First-principles data

1. Zr2N (P42/mnm): HSE06 density of states within about 0.4 eV of the Fermi level 0.355 states/eV per atom
2. BaMn2PbGe (Cmcm): optB88-vdW (remark: not the ground state) density of states within about 0.4 eV of the Fermi level 0.853 states/eV per atom, spin polarisation near the Fermi level -15.86 %, largest spin moment on one atom 3.198 μB
3. SrMgPdSn2 (F222): mBEEF density of states within about 0.4 eV of the Fermi level 0.416 states/eV per atom
4. Sc3GaSi2 (Immm): PBEsol density of states within about 0.4 eV of the Fermi level 0.542 states/eV per atom, highest zone-centre vibration of the computed cell 341.4 cm⁻¹
5. ordered WTaSi3.5Ge0.5 (I4mm): HSE06 density of states within about 0.4 eV of the Fermi level 0.178 states/eV per atom
6. Sr4AgAu3Bi4 (Cm): HSE06 density of states within about 0.4 eV of the Fermi level 0.047 states/eV per atom
7. LiPd2Cu9 (P-3m1): HISS density of states within about 0.4 eV of the Fermi level 0.198 states/eV per atom, highest zone-centre vibration of the computed cell 370.2 cm⁻¹, energy of mixing from PdCu3 and LiCu3 in the Pm-3m structure -14.75 meV/atom
8. Ti2PtSi2 (C2/m): PBEsol density of states within about 0.4 eV of the Fermi level 0.671 states/eV per atom, highest zone-centre vibration of the computed cell 528.7 cm⁻¹
9. ordered LuTa0.5Nb0.5Se4 (C2): N12 density of states within about 0.4 eV of the Fermi level 0.144 states/eV per atom, energy of mixing from LuNbSe4 and LuTaSe4 in the C2/c structure -0.203 meV/atom
10. HfMoGe (Pnma), [010] axis strained uniaxially by +1%: PBEsol density of states within about 0.4 eV of the Fermi level 0.460 states/eV per atom, energy relative to the unstrained cell 0.725 meV/atom, uniaxial stress, positive in tension 1.405 GPa
11. MgAuSb (F-43m): LDA (remark: doubtful) density of states within about 0.4 eV of the Fermi level 0.167 states/eV per atom
12. Ta3Nb2Bi (Cmmm): PBEsol density of states within about 0.4 eV of the Fermi level 0.735 states/eV per atom, highest zone-centre vibration of the computed cell 221.2 cm⁻¹, energy of mixing from Nb5Bi and Ta5Bi in the Cmmm structure 11.94 meV/atom
13. ordered Y2Co2In0.5Ga0.5 (C2/m): PBEsol density of states within about 0.4 eV of the Fermi level 0.865 states/eV per atom, spin polarisation near the Fermi level -4.32 %, shear modulus (Hill average) 39.18 GPa, Young's modulus (Hill average) 104.1 GPa, highest zone-centre vibration of the computed cell 240.9 cm⁻¹, largest spin moment on one atom 0.259 μB
14. Ti4AlAg3 (I4/mmm): PBEsol density of states within about 0.4 eV of the Fermi level 1.162 states/eV per atom, shear modulus (Hill average) 40.84 GPa, Young's modulus (Hill average) 110.7 GPa, highest zone-centre vibration of the computed cell 312.7 cm⁻¹, energy of mixing from TiAl and TiAg in the P4/mmm structure -0.881 meV/atom, Poisson's ratio (Hill average) 0.355
15. WRh3 (P63/mmc): AM05+SOC density of states within about 0.4 eV of the Fermi level 0.719 states/eV per atom
16. Co3NiCu8 (P-3m1): r²SCAN density of states within about 0.4 eV of the Fermi level 0.547 states/eV per atom, spin polarisation near the Fermi level -43.84 %, largest spin moment on one atom 1.932 μB
17. Be2Ru (P63/mmc): r²SCAN density of states within about 0.4 eV of the Fermi level 0.602 states/eV per atom
18. Ir2PdGa3 (P4/mmm): PBEsol density of states within about 0.4 eV of the Fermi level 0.265 states/eV per atom
19. Ca2CuO3 (Immm): TPSS density of states within about 0.4 eV of the Fermi level 0.138 states/eV per atom
20. PtSSe (P3m1): rVV10 density of states within about 0.4 eV of the Fermi level 0.250 states/eV per atom
21. CoO (Cmc21): LDA density of states within about 0.4 eV of the Fermi level 0.965 states/eV per atom, largest spin moment on one atom 2.043 μB [lab value: CoO (NaCl type, Fm-3m): ordered moment = 3.8 μB (for Co, extrapolated to 0 K)]
22. Ta3MoW2B6 (C2): r2SCAN+SOC density of states within about 0.4 eV of the Fermi level 0.324 states/eV per atom, energy of mixing from TaMoB2 and TaWB2 in the Amm2 structure -1.575 meV/atom
23. Ti3Nb3Al2C4 (P-3m1): TM density of states within about 0.4 eV of the Fermi level 0.311 states/eV per atom
24. Ti2PS2 (C2/m): rVV10 density of states within about 0.4 eV of the Fermi level 0.495 states/eV per atom